Simulation summary

Compound, Space group, Method, Result
BiInMg4, P4/mmm, r²SCAN, intraband plasma frequency 1.09 eV; rms Fermi velocity ⟨v_F²⟩^(1/2) 4.01 ×10⁵ m/s; product of electrical resistivity ρ and carrier mean free path λ 177 ×10⁻¹⁶ Ω m²; minimum plasma frequency 0.94 eV; largest intraband plasma frequency 1.16 eV; ρλ along the most favorable axis 168 ×10⁻¹⁶ Ω m²
MnNbTa4, P4/mmm, r²SCAN, intraband plasma frequency 6.30 eV; rms Fermi velocity ⟨v_F²⟩^(1/2) 5.63 ×10⁵ m/s; product of electrical resistivity ρ and carrier mean free path λ 7.30 ×10⁻¹⁶ Ω m²; minimum plasma frequency 3.89 eV; largest intraband plasma frequency 7.21 eV; ρλ along the most favorable axis 5.56 ×10⁻¹⁶ Ω m²
CaAl, Pbcm, r²SCAN, intraband plasma frequency 2.53 eV; rms Fermi velocity ⟨v_F²⟩^(1/2) 3.03 ×10⁵ m/s; product of electrical resistivity ρ and carrier mean free path λ 26.0 ×10⁻¹⁶ Ω m²; minimum plasma frequency 2.02 eV; largest intraband plasma frequency 2.78 eV; ρλ along the most favorable axis 22.5 ×10⁻¹⁶ Ω m²
Ti2CTe2, P-3m1, r2SCAN+rVV10, intraband plasma frequency 3.84 eV; rms Fermi velocity ⟨v_F²⟩^(1/2) 3.55 ×10⁵ m/s; product of electrical resistivity ρ and carrier mean free path λ 12.7 ×10⁻¹⁶ Ω m²; minimum plasma frequency 1.66 eV; largest intraband plasma frequency 4.56 eV; ρλ along the most favorable axis 9.35 ×10⁻¹⁶ Ω m²
V5Cu, Cmmm, r²SCAN, intraband plasma frequency 3.31 eV; rms Fermi velocity ⟨v_F²⟩^(1/2) 2.49 ×10⁵ m/s; product of electrical resistivity ρ and carrier mean free path λ 12.0 ×10⁻¹⁶ Ω m²; minimum plasma frequency 2.78 eV; largest intraband plasma frequency 3.87 eV; ρλ along the most favorable axis 8.89 ×10⁻¹⁶ Ω m²
BiAuCu4, F-43m, r²SCAN, intraband plasma frequency 5.73 eV; rms Fermi velocity ⟨v_F²⟩^(1/2) 8.75 ×10⁵ m/s; product of electrical resistivity ρ and carrier mean free path λ 14.1 ×10⁻¹⁶ Ω m²
Bi2Ca, I41/amd, r2SCAN+rVV10, intraband plasma frequency 4.31 eV; rms Fermi velocity ⟨v_F²⟩^(1/2) 8.57 ×10⁵ m/s; product of electrical resistivity ρ and carrier mean free path λ 25.3 ×10⁻¹⁶ Ω m²; minimum plasma frequency 1.40 eV; largest intraband plasma frequency 5.19 eV; ρλ along the most favorable axis 17.9 ×10⁻¹⁶ Ω m²
Fe3MnCr4Zr4, Amm2, r²SCAN, intraband plasma frequency 1.94 eV; rms Fermi velocity ⟨v_F²⟩^(1/2) 1.91 ×10⁵ m/s; product of electrical resistivity ρ and carrier mean free path λ 27.1 ×10⁻¹⁶ Ω m²; minimum plasma frequency 1.32 eV; largest intraband plasma frequency 2.30 eV; ρλ along the most favorable axis 19.9 ×10⁻¹⁶ Ω m²
Hf2TiPdN, P4/mmm, r²SCAN, intraband plasma frequency 3.37 eV; rms Fermi velocity ⟨v_F²⟩^(1/2) 4.16 ×10⁵ m/s; product of electrical resistivity ρ and carrier mean free path λ 19.5 ×10⁻¹⁶ Ω m²; minimum plasma frequency 3.35 eV; largest intraband plasma frequency 3.42 eV; ρλ along the most favorable axis 17.5 ×10⁻¹⁶ Ω m²
zeta-Zn13Mn, -, r²SCAN, intraband plasma frequency 3.78 eV; rms Fermi velocity ⟨v_F²⟩^(1/2) 6.04 ×10⁵ m/s; product of electrical resistivity ρ and carrier mean free path λ 22.6 ×10⁻¹⁶ Ω m²; minimum plasma frequency 2.54 eV; largest intraband plasma frequency 4.27 eV; ρλ along the most favorable axis 18.2 ×10⁻¹⁶ Ω m²
Ni2Y2Si3, Cmcm, r²SCAN, intraband plasma frequency 2.27 eV; rms Fermi velocity ⟨v_F²⟩^(1/2) 2.64 ×10⁵ m/s; product of electrical resistivity ρ and carrier mean free path λ 30.0 ×10⁻¹⁶ Ω m²; minimum plasma frequency 1.82 eV; largest intraband plasma frequency 2.77 eV; ρλ along the most favorable axis 22.2 ×10⁻¹⁶ Ω m²
TaK2Te3O12, R-3m, r²SCAN, intraband plasma frequency 1.88 eV; rms Fermi velocity ⟨v_F²⟩^(1/2) 3.74 ×10⁵ m/s; product of electrical resistivity ρ and carrier mean free path λ 54.7 ×10⁻¹⁶ Ω m²; minimum plasma frequency 1.78 eV; largest intraband plasma frequency 1.93 eV; ρλ along the most favorable axis 48.5 ×10⁻¹⁶ Ω m²
BeLiB14, Imma, r²SCAN, intraband plasma frequency 2.33 eV; rms Fermi velocity ⟨v_F²⟩^(1/2) 3.22 ×10⁵ m/s; product of electrical resistivity ρ and carrier mean free path λ 31.0 ×10⁻¹⁶ Ω m²; minimum plasma frequency 1.86 eV; largest intraband plasma frequency 2.84 eV; ρλ along the most favorable axis 23.2 ×10⁻¹⁶ Ω m²
ZnAu2AgMg, P21/m, r²SCAN, intraband plasma frequency 6.47 eV; rms Fermi velocity ⟨v_F²⟩^(1/2) 10.6 ×10⁵ m/s; product of electrical resistivity ρ and carrier mean free path λ 13.0 ×10⁻¹⁶ Ω m²; minimum plasma frequency 5.72 eV; largest intraband plasma frequency 6.85 eV; ρλ along the most favorable axis 11.8 ×10⁻¹⁶ Ω m²
AgBa4N, P21/c, r²SCAN, intraband plasma frequency 0.97 eV; rms Fermi velocity ⟨v_F²⟩^(1/2) 1.77 ×10⁵ m/s; product of electrical resistivity ρ and carrier mean free path λ 98.7 ×10⁻¹⁶ Ω m²; minimum plasma frequency 0.84 eV; largest intraband plasma frequency 1.04 eV; ρλ along the most favorable axis 86.0 ×10⁻¹⁶ Ω m²
Y2Rh2Si3, Cmcm, r²SCAN, intraband plasma frequency 2.94 eV; rms Fermi velocity ⟨v_F²⟩^(1/2) 3.34 ×10⁵ m/s; product of electrical resistivity ρ and carrier mean free path λ 21.4 ×10⁻¹⁶ Ω m²; minimum plasma frequency 2.20 eV; largest intraband plasma frequency 3.63 eV; ρλ along the most favorable axis 14.7 ×10⁻¹⁶ Ω m²
Ga2ZnRh4Fe, P4/mmm, r²SCAN, intraband plasma frequency 4.43 eV; rms Fermi velocity ⟨v_F²⟩^(1/2) 8.10 ×10⁵ m/s; product of electrical resistivity ρ and carrier mean free path λ 21.9 ×10⁻¹⁶ Ω m²; minimum plasma frequency 4.17 eV; largest intraband plasma frequency 4.56 eV; ρλ along the most favorable axis 20.1 ×10⁻¹⁶ Ω m²
Bi5Y4La, Immm, r2SCAN+rVV10, intraband plasma frequency 1.92 eV; rms Fermi velocity ⟨v_F²⟩^(1/2) 6.41 ×10⁵ m/s; product of electrical resistivity ρ and carrier mean free path λ 86.8 ×10⁻¹⁶ Ω m²; minimum plasma frequency 1.92 eV; largest intraband plasma frequency 1.93 eV; ρλ along the most favorable axis 86.7 ×10⁻¹⁶ Ω m²
NiMnTe2, P21/c, r2SCAN+rVV10, intraband plasma frequency 1.90 eV; rms Fermi velocity ⟨v_F²⟩^(1/2) 2.74 ×10⁵ m/s; product of electrical resistivity ρ and carrier mean free path λ 39.6 ×10⁻¹⁶ Ω m²; minimum plasma frequency 1.41 eV; largest intraband plasma frequency 2.23 eV; ρλ along the most favorable axis 31.2 ×10⁻¹⁶ Ω m²
Mg2PdAu, P4/mmm, r²SCAN, intraband plasma frequency 7.75 eV; rms Fermi velocity ⟨v_F²⟩^(1/2) 11.2 ×10⁵ m/s; product of electrical resistivity ρ and carrier mean free path λ 9.49 ×10⁻¹⁶ Ω m²; minimum plasma frequency 7.75 eV; largest intraband plasma frequency 7.77 eV; ρλ along the most favorable axis 9.36 ×10⁻¹⁶ Ω m²
Ag3Te2, Ibam, r²SCAN, intraband plasma frequency 3.42 eV; rms Fermi velocity ⟨v_F²⟩^(1/2) 5.06 ×10⁵ m/s; product of electrical resistivity ρ and carrier mean free path λ 23.9 ×10⁻¹⁶ Ω m²; minimum plasma frequency 1.78 eV; largest intraband plasma frequency 4.54 eV; ρλ along the most favorable axis 14.4 ×10⁻¹⁶ Ω m²
BaMg8Al4, I4/mmm, r²SCAN, intraband plasma frequency 4.82 eV; rms Fermi velocity ⟨v_F²⟩^(1/2) 7.53 ×10⁵ m/s; product of electrical resistivity ρ and carrier mean free path λ 17.2 ×10⁻¹⁶ Ω m²; minimum plasma frequency 3.90 eV; largest intraband plasma frequency 6.26 eV; ρλ along the most favorable axis 11.3 ×10⁻¹⁶ Ω m²
SnPt2BaSb, P21/m, r²SCAN, intraband plasma frequency 4.47 eV; rms Fermi velocity ⟨v_F²⟩^(1/2) 6.37 ×10⁵ m/s; product of electrical resistivity ρ and carrier mean free path λ 16.7 ×10⁻¹⁶ Ω m²; minimum plasma frequency 3.70 eV; largest intraband plasma frequency 4.84 eV; ρλ along the most favorable axis 13.9 ×10⁻¹⁶ Ω m²
PuRh2, Fd-3m, r²SCAN, intraband plasma frequency 3.72 eV; rms Fermi velocity ⟨v_F²⟩^(1/2) 2.93 ×10⁵ m/s; product of electrical resistivity ρ and carrier mean free path λ 13.2 ×10⁻¹⁶ Ω m²; transport spin polarization P_t -30 %